When the reaction Ru(dmbd)(CO)3 → RuC9H10O3(NH2)* (in which the surface's Si-N bond parts, with what it took from the surface in brackets; Ru(dmbd)(CO)3 = tricarbonyl(2,3-dimethylbutadiene)ruthenium) at a full inhibitor layer of butanal (bound by butanal → C4H8O*; 0.9 per nm²) on a-Si<sub>3</sub>N<sub>4</sub> slab terminated by NH<sub>2</sub> (4.3 nm⁻²) and NH (4.3 nm⁻²) (1.16 nm² cell, gas at 10 Pa) is calculated with transition-state theory on rev-vdW-DF2//r2SCAN+rVV10 (remark: not checked against measurements; its edge-sharing tetrahedra may be unusually reactive; one patch of a glass that a learned potential made; the slab has a lower form; with estimated vibrations), the base-10 logarithm of the unimolecular rate constant from the adsorbed state in s⁻¹ at 250 °C is -1.2.
We ran r²SCAN on an O atom (bonded to 3 In; 3.49 Å from the defect) at interstitial H (charge +1; as a hydroxyl; nearest metals In at 2.5 Å, In at 2.7 Å, In at 2.8 Å, In at 2.8 Å and In at 2.9 Å) in amorphous indium-zinc oxide (5:1 In:Zn) (remark: such values missed their lab check; a learned potential made the glass) and found that its C_Q(¹⁷O) is 4.78 MHz and its quadrupole asymmetry parameter η is 0.76.
We ran HSE06 on a substitutional N impurity at the O site (NO) in ferroelectric LiTaO<sub>3</sub> and found that its minimum N–O interatomic distance in charge state +5 is 1.24 Å, its Δr(N) from the lattice site, q = +5 is 1.51 Å, its minimum N–O interatomic distance in charge state +4 is 1.35 Å, its Δr(N) from the lattice site, q = +4 is 1.54 Å, its minimum N–Ta interatomic distance in charge state -1 is 1.87 Å and its Δr(N) from the lattice site, q = -1 is 0.04 Å.
When the gas-phase dissociative electron attachment e⁻ + SiH3(vinyl) → SiH2(vinyl) + H⁻ is calculated with CCSD(T)//ωB97X-D3(BJ) (remark: not checked against measurements), the thermochemical threshold at 0 K is 3.12 eV.